First-principles data

CsK3H4O4 (space group P1) by r²SCAN -> highest phonon frequency at q = 0 for the cell used in the calculation 3650 1/cm, mixing energy relative to KHO and CsHO in the Cmc21 structure 22.35 meV/atom
Rb2NbSeBr4Cl (space group I4mm) by r2SCAN+D3(BJ)-ATM -> highest phonon frequency at q = 0 for the cell used in the calculation 347.2 1/cm, mixing energy relative to Rb₂NbSeCl₅ and Rb₂NbSeBr₅ in the I4mm structure 6.676 meV/atom
Ag2Sb2SeS5 (space group Cm) by r²SCAN -> highest phonon frequency at q = 0 for the cell used in the calculation 478.0 1/cm
ZnMg₃Te₄ (space group Cm, No. 8) by PBEsol -> highest phonon frequency at q = 0 for the cell used in the calculation 280.6 1/cm
TiZrS₆ (space group Pm, No. 6) by r2SCAN+D3(BJ) -> highest phonon frequency at q = 0 for the cell used in the calculation 576.1 1/cm, mixing energy relative to ZrS₃ and TiS₃ in the P21/m structure 17.17 meV/atom
CaZnW2O8 (space group I-4) by PBEsol -> highest phonon frequency at q = 0 for the cell used in the calculation 894.9 1/cm
Ag₂TlCsBr₃Cl (space group P1, No. 1) by HSE06 -> highest phonon frequency at q = 0 for the cell used in the calculation 269.0 1/cm
ZrAl2 (space group P6/mmm) by PET-OMAD-S (machine-learned potential) -> highest phonon frequency at q = 0 for the cell used in the calculation 419.2 1/cm
AlGaCdSTe₂Se (space group P1, No. 1) by r²SCAN -> highest phonon frequency at q = 0 for the cell used in the calculation 404.4 1/cm, mixing energy relative to CdGaAlSSe₃ and CdGaAlSTe₃ in the P1 structure 5.130 meV/atom
InLaO₃ (space group R3̄c, No. 167) by r2SCAN+D4 -> highest phonon frequency at q = 0 for the cell used in the calculation 654.2 1/cm
GaBAsSb (space group I2₁2₁2₁, No. 24) by HSE06 -> highest phonon frequency at q = 0 for the cell used in the calculation 592.5 1/cm
MoAu5 (space group C2/m) by PET-OMat-S (machine-learned potential) -> highest phonon frequency at q = 0 for the cell used in the calculation 170.8 1/cm
PtRhIrTi (space group Pmmm, No. 47) by PET-MAD-S 1.6 (machine-learned potential) -> highest phonon frequency at q = 0 for the cell used in the calculation 243.9 1/cm, mixing energy relative to TiIrPt₂ and TiIrRh₂ in the P4/mmm structure -36.15 meV/atom
Cd2HgZnTe2SeS (space group Pmm2) by HSE06 -> highest phonon frequency at q = 0 for the cell used in the calculation 255.4 1/cm, mixing energy relative to Cd₂HgZnSe₃S and Cd₂HgZnTe₃S in the Pmm2 structure 14.48 meV/atom
Pd₃W (space group Fmmm, No. 69) by EAM (force field) -> highest phonon frequency at q = 0 for the cell used in the calculation 194.6 1/cm
TeCl (space group C2/m, No. 12) by rVV10 -> highest phonon frequency at q = 0 for the cell used in the calculation 274.7 1/cm
Hg₃MgTe₄ (space group P4̄3m, No. 215) by LDA -> highest phonon frequency at q = 0 for the cell used in the calculation 249.5 1/cm, mixing energy relative to HgTe and MgTe in the F4̄3m structure 12.40 meV/atom
Cs₂SeF₂BrCl₃ (space group Fmm2, No. 42) by r²SCAN -> highest phonon frequency at q = 0 for the cell used in the calculation 449.2 1/cm
NbScCaBaO₆ (space group F4̄3m, No. 216) by MACE-MPA-0 (machine-learned potential) -> highest phonon frequency at q = 0 for the cell used in the calculation 808.0 1/cm
Na₃Fr₂I₃Cl₂ (space group Cm, No. 8) by PET-MAD-S 1.6 (machine-learned potential) -> highest phonon frequency at q = 0 for the cell used in the calculation 201.3 1/cm, mixing energy relative to Fr₂Na₃I₅ and Fr₂Na₃Cl₅ in the C2/m structure 16.05 meV/atom
GaPt₂CaSr (space group C2, No. 5) by MACE-MPA-0 (machine-learned potential) -> highest phonon frequency at q = 0 for the cell used in the calculation 187.4 1/cm, mixing energy relative to Ca₂Pt₂Ga and Sr₂Pt₂Ga in the Immm structure 10.94 meV/atom
Li₃ClIBr (space group Cc, No. 9) by r²SCAN -> highest phonon frequency at q = 0 for the cell used in the calculation 364.1 1/cm, mixing energy relative to Li₃ClI₂ and Li₃ClBr₂ in the Imm2 structure 3.450 meV/atom
InAlGa2P4 (space group Pmm2) by r2SCAN+D4 -> highest phonon frequency at q = 0 for the cell used in the calculation 453.1 1/cm
LaAgTe2 (space group P212121) by HSE06 -> highest phonon frequency at q = 0 for the cell used in the calculation 167.2 1/cm
Ga2GeSe (space group I-42d) by HSEsol+SOC -> highest phonon frequency at q = 0 for the cell used in the calculation 303.9 1/cm
NbLaCaBaO₆ (space group I4̄, No. 82) by PBEsol -> highest phonon frequency at q = 0 for the cell used in the calculation 761.9 1/cm
NiFBr (space group P2₁/m, No. 11) by r2SCAN+rVV10 -> highest phonon frequency at q = 0 for the cell used in the calculation 388.9 1/cm, largest atomic spin magnetic moment 1.638 μ_B
YOI (space group R3̄m, No. 166) by MACE-MPA-0+D3(BJ) (machine-learned potential) -> highest phonon frequency at q = 0 for the cell used in the calculation 458.5 1/cm
SrBaC₂O₆ (space group P2₁/m, No. 11) by r²SCAN -> highest phonon frequency at q = 0 for the cell used in the calculation 1517 1/cm
ScLuAs₂O₈ (space group I4̄, No. 82) by HSE06 -> highest phonon frequency at q = 0 for the cell used in the calculation 840.0 1/cm, mixing energy relative to LuAsO₄ and ScAsO₄ in the I41/a structure 8.989 meV/atom
GaInCuAuTeSe₃ (space group P1, No. 1) by r²SCAN (remark: doubtful: this method may have relaxed the cell to another structure than the given one) -> highest phonon frequency at q = 0 for the cell used in the calculation 240.7 1/cm
Pd₂ZnSi₂ (space group C2/m, No. 12) by PET-OMat-S (machine-learned potential) -> highest phonon frequency at q = 0 for the cell used in the calculation 392.6 1/cm